Q: What does DFT-r2SCAN give for Fe4CoGa2 (space group R-3m)?
A: The states at the Fermi level per eV per atom of its element (Fe 3d) is 0.56, the states at the Fermi level per eV per atom of its element (Co 3d) is 1.13, the states at the Fermi level per eV per atom of its element (Ga 4s) is 0.046 and the states at the Fermi level per eV per atom of its element (Ga 4p) is 0.21.

Q: What does r²SCAN+rVV10 give for monoclinic Rb3Nd2TmTe6 (space group C2/m, #12)?
A: The distance to the next valence band is 0.00 eV.

Task: estimate the DFT-r2SCAN result for monoclinic Y4CoIn (space group C2/c, #15).
Answer: electrons per atom (filled shells, In 5p) 2.6 and band centre from the Fermi level (filled shells, In 5p) -1.61 eV

Q: What does DFT-r2SCAN give for orthorhombic CaTe2O5 (space group Pbcn, #60)?
A: The calculated least direct gap is 3.19 eV and the calculated band gap with spin-orbit coupling is 3.16 eV.

Task: estimate the DFT-r2SCAN result for K4U5O15(TeO3)2 (space group P-1).
Answer: energy above hull 0.0 meV/atom, cohesive energy 5.71 eV/atom, density 5.87 g/cm³ and formation energy with spin-orbit coupling -2.764 eV/atom

Q: What does DFT-r2SCAN give for Li2AlB5O10 (space group P21/c)?
A: The energy above hull is 9 meV/atom, the cohesive energy is 6.36 eV/atom and the density is 2.28 g/cm³.

Q: What does DFT-r2SCAN give for ScPt2Al (space group Pmmm)?
A: The states at Fermi level with spin-orbit coupling is 0.34 per eV per atom and the cohesive energy with spin-orbit coupling is 5.63 eV/atom.

Task: estimate the r²SCAN+rVV10 result for antifluorite Li2Po.
Answer: mean Bader charge (Li) 0.88 e and mean Bader charge (Po) -1.75 e

Q: What does DFT-HSE06 give for monoclinic LiCaBrCl2 (space group P21/m, #11)?
A: The calculated least direct gap is 6.53 eV and the calculated band gap with spin-orbit coupling is 6.35 eV.

Task: estimate the r²SCAN+rVV10 result for orthorhombic Tl3AsSe4 (space group Pnma, #62).
Answer: mean Bader basin volume (Tl) 30.7 Å³, mean Bader basin volume (As) 17.0 Å³ and mean Bader basin volume (Se) 32.0 Å³

Task: estimate the DFT-r2SCAN result for Rb3VO3S (space group P21/m).
Answer: mean Bader basin volume (Rb) 26.9 Å³, mean Bader basin volume (V) 8.1 Å³, mean Bader basin volume (O) 18.8 Å³ and mean Bader basin volume (S) 37.7 Å³

Q: What does DFT-r2SCAN give for NaScB14 (space group Imma)?
A: The distance to the next valence band is 0.76 eV.